With HSE, we obtain for La-site Ge in hexagonal La2O3 (overall spin moment 1 μB when the defect charge is -2, 0 μB when it is -3) (remark: one charge is never the lowest (negative U); it has rearranged away from the named sites; such values missed their lab check) a Franck–Condon relaxation energy in charge state -2 after a vertical transition from charge state -3 of 0.90 eV, a mean number of phonons emitted (Huang–Rhys factor) on relaxing in charge state -2 from the charge -3 geometry of 36, a 1D effective phonon energy ħΩ, charge -2, -2/-3 CCD of 19 meV, a Franck–Condon relaxation energy in charge state -3 after a vertical transition from charge state -2 of 0.95 eV, a mean number of phonons emitted (Huang–Rhys factor) on relaxing in charge state -3 from the charge -2 geometry of 35 and a 1D effective phonon energy ħΩ, charge -3, -2/-3 CCD of 21 meV.
With r²SCAN, we obtain for a C self-interstitial in zinc-blende CSi (3C polytype, charge 0, D2d symmetry, local vibrational mode: the 2nd highest of 2, 2-fold degenerate) (remark: the ground state's spin is unsure) a fraction of the mode's kinetic energy localized on the defect's C atom of 0.38, an E_kin(atom)/E_kin(mode) for one C at 1.38 Å from the defect C of 0.38, a kinetic energy fraction of the mode localized on the larger contributor of the 2 Si neighbors at 1.77 Å from the defect C of 0.05, a squared amplitude of the normalized mass-weighted eigenvector on a nearby Si atom (larger value of 2 such atoms) of 0.05, a lesser of the fractional contributions to the mode kinetic energy from the 2 Si neighbours 1.77 Å away from the C of the defect of 0.05 and a mode kinetic energy fraction on the smaller contributor of 2 nearby Si atoms of 0.05.
With HSE06 on r²SCAN geometries, we obtain for a Ga atom (bonded to 4 O; 3.20 Å from the defect) at an O vacancy holding two H (charge +2; as one H on metal and a hydroxyl; the missing O was bonded to 1 Ga and 3 Zn; nearest metals Ga at 1.8 Å, Zn at 1.9 Å, Zn at 2.5 Å, Ga at 3.2 Å and Zn at 3.2 Å) in amorphous Ga-Zn-O with Ga:Zn = 1:5 (remark: such values missed their lab check; a learned potential made the glass) a ⁷¹Ga NMR quadrupolar coupling parameter C_Q of 26.9 MHz.
Calculations on the etch step (*Ge)SiH3 + H2O(g) → *GeH + SiH3(OH)(g) (H2O breaking the last Si-Ge back bond) on H-terminated Ge(111) (one H per surface Ge atom) (1.25 nm² supercell) with RPBE//r²SCAN+rVV10 (remark: r2SCAN+rVV10 missed its lab check on barriers) yield an activation energy from the adsorbed state of 1.19 eV, an energy of the transition state with respect to the infinitely separated reactants of 1.36 eV, a reverse barrier from the adsorbed products of 1.65 eV and an overall energy barrier (largest increase from any state to a subsequent one, including desorption) of 1.36 eV.
Calculations on an O atom (bonded to 4 In; 3.93 Å from the defect) at interstitial H (charge +1; as a hydroxyl; nearest metals Zn at 2.3 Å, Zn at 2.4 Å, In at 2.7 Å, Zn at 2.9 Å and In at 2.9 Å) in amorphous In-Zn-O with In:Zn = 2:1 with LAK on r²SCAN geometries (remark: such values missed their lab check; a learned potential made the glass) yield a C_Q (e²qQ/h) of ¹⁷O of -2.30 MHz.
With B3LYP-D4/C-PCM, we obtain for the first transition state in the aqueous cleavage of the Si-O bond of Si(OH)2-O in the ring Si(OH)2O(SiH2O)3 (a cluster model of SiO2) by water (helped by NH3) (3 further explicit waters, etchant at 1 mol/L, associative path; at this point: Si-O forms and H transfer) a Si-O bond distance (bond to the leaving group) of 1.725 Å, a magnitude of the unstable-mode frequency of 498 1/cm, a forming Si–O bond distance of 1.943 Å and an angle between the forming bond and the leaving-group bond of 178 °.
Calculations on the reaction Cu(NH3)* + NH3(g) → Cu(NH3)2* at a top Cu atom (originally bonded to 3 Br) on CuBr(110) slab (surface unit cell of 1.78 nm²) with HSE06-D3(BJ)//r²SCAN+rVV10 (remark: not checked against measurements; a state is an ion pair, not a neutral adsorbed molecule; the whole slab distorted, so it may not be the real surface) yield a ΔE of ligand uptake of -0.44 eV.
Calculations on an O atom (bonded to 1 In and 3 Zn at 1.89 to 2.10 Å) in amorphous In-Zn oxide (In:Zn = 1:3) (defect-free, quenched sample 7) with r²SCAN with semicore states (remark: such values missed their lab check; a learned potential made the glass) yield a C_Q (e²qQ/h) of ¹⁷O of -3.83 MHz.
With r²SCAN+rVV10, we obtain for the reaction SiH3* + H* → SiH4(g) (recombinative desorption) at two neighbouring top atoms (In-SiH3 and In-H) on H/InN(0001), with the reaction site excluded from the H coverage (3/4 ML H, 1.30 nm² supercell) (remark: not checked against measurements; its electronic state is in doubt) a surface reaction energy excluding product desorption of 0.66 eV and an E_des of the gaseous product of 0.49 eV.
With LAK on r²SCAN geometries, we obtain for an O atom (bonded to 2 In and 2 Ga at 1.86 to 2.18 Å) in amorphous In-Ga-Zn-O (In:Ga:Zn = 3:2:1) (defect-free, melt-quenched sample 5) (remark: such values missed their lab check; a learned potential made the glass) a C_Q (e²qQ/h) of ¹⁷O of -1.88 MHz.
With r²SCAN+rVV10, we obtain for the band of the bend of OH bonded to Si (mixed with the rock of CH3 bonded to N; the higher in wavenumber of 2 such; one mode per cell) at the reacting site after the step O-HfCl3* + MeNH2 → O-HfCl2(NHMe)* + HCl (earlier: HfCl4 binds at O-H and loses Cl as HCl) on α-cristobalite SiO2(101) with 4.9 single silanols per nm² (1.6 nm² cell) (remark: the product may have lower forms) a contribution of the assigned motion to the band of 48 %.
Calculations on the bound S–vacancy pair, with the vacancy on the Ti site, in tetragonal Al3Ti in I4/mmm (S with 3 Ti and 9 Al neighbors, one Al leaving its site to form the antisite Al_Ti, incl. vacancy formation, μ_S from S2(g), μ_Ti from pure Ti) with r²SCAN+rVV10 on rescaled r²SCAN geometries (remark: not checked against measurements) yield a solution energy without ZPE correction of 1.33 eV and a zero-point-corrected dissolution energy (zero-point term from r²SCAN) of 1.35 eV.